wurtzite ZnO:Li (8.33% of cation sites) with compensating O vacancies (4.17% of O sites), σ = 0, single SQS configuration, Zn₄₄Li₄O₄₆ | r2SCAN+rVV10 (remark: the same calculation in HSE06 missed its lab check) | calculated bandgap (counting any defect levels): 1.18 eV
stack of MoSe2, MoSe2 and WSe2 (bottom to top) in AbA BcB CaC stacking, anion positions in capital letters, lowest plane first, strained to remove the lattice mismatch | HSE06 on r2SCAN+rVV10 geometries (remark: not checked against measurements) | calculated bandgap: 1.57 eV
HfO₂:Sc,Ta (6.25 and 6.25 cat%, respectively) in the monoclinic P21/c phase, σ = 0, single SQS configuration, Hf₂₈Sc₂Ta₂O₆₄ | HSE06 on r2SCAN+rVV10 geometries (remark: not checked against measurements) | calculated bandgap (counting any defect levels): 5.24 eV
boron-doped zinc blende Al₀.₇₅Sc₀.₂₅N, 4.17 at.% on the cation sublattice, σ = 0, single SQS configuration, Al₃₄Sc₁₂B₂N₄₈ | LDA (remark: the same calculation in HSE06 missed its lab check) | calculated bandgap (counting any defect levels): 2.68 eV
polar orthorhombic (Pca21) Hf0.5Zr0.5O2 with N on 3.12% of the anion sites and compensating vacancies on 1.56% of the O sites, stress-free, one quasi-random Hf16Zr16O61N2 cell, lowest unconstrained path found for polarization reversal in 32 formula units | HSE06 on r2SCAN+rVV10 geometries | calculated bandgap (at the transition state): 4.91 eV
polar orthorhombic (Pca21) Hf₀.₅Zr₀.₅O₂ with Ca on 6.25% of the cation sites and Nb on 12.5% of the cation sites, σ = 0, single SQS configuration, Hf₁₃Zr₁₃Nb₄Ca₂O₆₄ | PBEsol (remark: not checked against measurements) | calculated bandgap (counting any defect levels): 2.97 eV
polar orthorhombic ZrO₂ with Ce substituting for 6.25% of the cations, (111)-oriented film at -1% biaxial strain, single Zr₃₀Ce₂O₆₄ special quasirandom structure | r2SCAN+rVV10 (remark: not checked against measurements) | calculated bandgap (counting any defect levels): 2.41 eV
wurtzite GaN co-doped with Sr (8.33% of cation sites) and Ge (8.33% of cation sites), σ = 0, single SQS configuration, Ga₄₀Sr₄Ge₄N₄₈ | r2SCAN+rVV10 (remark: the same calculation in HSE06 missed its lab check) | calculated bandgap (counting any defect levels): 1.47 eV
perovskite polymorph of CaZrO₃, (001) epilayer with -2% biaxial strain, sp. gr. P21/m | LDA (remark: not checked against measurements) | calculated bandgap: 4.02 eV
defect pyrochlore phase of PbTiO₃, stress-free, space group Cc | HSE06 on r2SCAN+rVV10 geometries (remark: not checked against measurements; the defect-pyrochlore cell's phonons weren't tested) | calculated bandgap: 3.59 eV
cation–anion co-doped tetragonal ZrO₂ (P42/nmc) with Ta on 12.5% of cation sites and N on 6.25% of anion sites, σ = 0, single SQS configuration, Zr₂₈Ta₄O₆₀N₄ | HSE06 on r2SCAN+rVV10 geometries (remark: not checked against measurements) | calculated bandgap (counting any defect levels): 4.92 eV
the 180° domain wall on (31-40) in wurtzite MgTe, an IDB* with a kink every 3½ cells, whose step moves those kinks, at +3% biaxial strain across the polar axis | r2SCAN+rVV10 (remark: not checked against measurements; small changes of the gap are unreliable) | calculated bandgap (of a single domain, on the supercell's k-mesh): 2.79 eV | calculated bandgap (with the walls, on the supercell's k-mesh): 2.76 eV | valence band maximum relative to that of a single domain: 0.03 eV | CBM relative to the single-domain CBM: 0.00 eV